Computed values

Task: estimate the MS2 result for L12 PtCu3.
Answer: electronic DOS in a window of about ±0.2 eV centered on the Fermi energy 0.523 states/eV per atom and Fermi velocity averaged over the Fermi surface 5.287 10⁵ m/s

Q: What does PET-OMat-S (machine-learned potential) give for Ba2MgInAl6 in C222?
A: The bulk elastic modulus is 45 GPa.

Task: estimate the HISS result for La3Y3Bi3Te2Se in Cm (at 1 GPa).
Answer: electronic DOS in a window of about ±0.4 eV centered on the Fermi energy 0.371 states/eV per atom

Q: What does PBEsol give for CrSbF6 in R-3?
A: The bulk elastic modulus is 13 GPa.

Q: What does LDA give for Ag2LaSi2 in P4/mmm?
A: The formation enthalpy is -0.48 eV atom⁻¹.

Task: estimate the r²SCAN result for CsBe2Cl5 in C2 (remark: doubtful).
Answer: hole effective mass mh* harmonically averaged over directions 2.259 m_e

Task: estimate the PBEsol+D3 result for NaLiSrBr4 in Cm.
Answer: effective mass of electrons 0.33 m_e

Q: What does r²SCAN+D3(BJ) give for Zr3S5Te in P3m1 (uniaxial strain ε = -1.5% along [11-20])?
A: The lattice parameter a is 3.710 Å, the cell length c is 18.13 Å, the density ρ is 4.355 g/cm3, the mean NN distance is 2.591 Å, the shortest Te–neighbor distance in the first coordination shell is 2.891 Å and the maximum distance from Te to its first-shell neighbors is 2.905 Å.

Task: estimate the PBEsol result for SrLaCu4Si4 in Cmmm.
Answer: aggregate shear-wave velocity VS 3.350 km/s and Debye temperature (elastic) 432.6 K

Task: estimate the PBEsol result for LiIrTe2 in P63/mmc (remark: without LO-TO splitting).
Answer: highest Γ-point phonon frequency 242 cm⁻¹

Task: estimate the r²SCAN result for Sc2SiSe in R-3m.
Answer: volume per atom 20.6 Å3/atom

Q: What does r²SCAN+D3(BJ)-ATM give for La3NOSeS in Cm (remark: doubtful)?
A: The hole effective mass mh* harmonically averaged over directions is 1.607 m_e.

Q: What does PBEsol give for HfCo2ZnGe2 in P-3m1 (remark: without LO-TO splitting)?
A: The highest Γ-point phonon frequency is 277 cm⁻¹.

Task: estimate the HSE06 result for SnPAsO6 in P312.
Answer: calculated band gap 3.92 eV

Q: What does HSE06 give for Ag5Zn in Pmmm?
A: The formation enthalpy is -0.02 eV atom⁻¹.

Q: What does WC give for CaNbB4 in P6/mmm?
A: The volume per atom is 10.3 Å3/atom.

Task: estimate the vdW-DF-cx result for HfZrTiS6 in P3m1 (uniaxial strain ε = -1.5% along [11-20]).
Answer: calculated smallest direct gap 0.382 eV

Task: estimate the PET-OMAD-S (machine-learned potential) result for Ti2W2CN3 in Pmm2.
Answer: bulk elastic modulus 294 GPa

Q: What does WC give for BaGe2 in I41/amd (using the BaSi2 cell parameters)?
A: The electronic DOS in a window of about ±0.2 eV centered on the Fermi energy is 0.313 states/eV per atom.

Q: What does LDA give for Hf2SnS3Se3 in P3m1 (-3% biaxial strain in the (0001) plane)?
A: The volume per atom is 21.2 Å3/atom.

Q: What does HSE06 give for Pt5Au in P4/mmm (-1.2% equibiaxial strain in (001))?
A: The calculated band gap is 0.00 eV.

Task: estimate the r²SCAN result for ZrTiSi in P4/nmm.
Answer: bulk resistivity at room temperature 39.2 μΩ-cm

Task: estimate the HSE06 result for HfZrMoAu in P4mm (using the HfZrMoRh cell parameters).
Answer: electronic DOS in a window of about ±0.2 eV centered on the Fermi energy 0.561 states/eV per atom and Fermi velocity averaged over the Fermi surface 5.222 10⁵ m/s

Task: estimate the rVV10 result for Ti2SSeTe2 in P3m1 (-3.6% equibiaxial strain in (0001)).
Answer: volume per atom 23.5 Å3/atom

Task: estimate the r²SCAN result for Sn8SSe3Te4 in R-3m.
Answer: density ρ 6.162 g/cm3, mean NN distance 3.027 Å, lattice parameter a 8.728 Å, cell length c 21.19 Å and average of the 6 shortest interatomic distances from the Sn site 3.079 Å

Q: What does LDA give for Cu6In2N in Fm-3m?
A: The calculated band gap is 0.00 eV.

Task: estimate the HSE12s result for HfPtNi2 in P4/mmm (using the HfPtPd2 cell parameters).
Answer: electronic DOS in a window of about ±0.2 eV centered on the Fermi energy 0.191 states/eV per atom and highest spin moment of any atom 0.066 μ_B

Q: What does HISS give for VW2 in I4/mmm?
A: The calculated band gap is 0.00 eV.

Task: estimate the HSE06 result for K2Li2SeTe in P4mm.
Answer: calculated band gap 3.24 eV

Q: What does PBEsol give for InGeTe2 in R-3m (uniaxial strain ε = -0.5% along [1-100])?
A: The lowest zone-centre optic mode frequency (negative when imaginary) is 68.00 cm⁻¹.

Task: estimate the HSE06 result for Al2B4As3Sb3 in P3m1.
Answer: volume per atom 18.8 Å3/atom

Task: estimate the LDA (VWN) result for Sc2NbB6 in P6/mmm.
Answer: electronic DOS in a window of about ±0.2 eV centered on the Fermi energy 0.182 states/eV per atom